monoclinic MgHfAu₆ (#12) was studied in DFT (r2SCAN), where its plasma frequency equals 4.51 eV, its rms Fermi velocity equals 6.57 ×10⁵ m/s, its resistivity times mean free path equals 17.3 ×10⁻¹⁶ Ω m², its lowest plasma frequency equals 3.73 eV, its highest plasma frequency equals 5.18 eV and its resistivity times mean free path along best axis equals 13.6 ×10⁻¹⁶ Ω m². monoclinic Cs₃AcF₇ (#8) was studied in DFT (r2SCAN), where its field gradient Vzz (Ac) equals 26.8 ×10²¹ V/m² and its field gradient's asymmetry (Ac) equals 0.65. orthorhombic La₂YTaO₇ (#63) was studied in DFT (r2SCAN), where its distance to the next valence band equals 0.00 eV. orthorhombic Ba₂Pb₂YCu₃O₈ (#17) was studied in r2SCAN+U, where its nearest neighbours (Cu–O) equals 1.86 Å, its nearest neighbours (Pb–O) equals 2.18 Å, its nearest neighbours (Y–O) equals 2.40 Å and its nearest neighbours (Ba–O) equals 2.76 Å.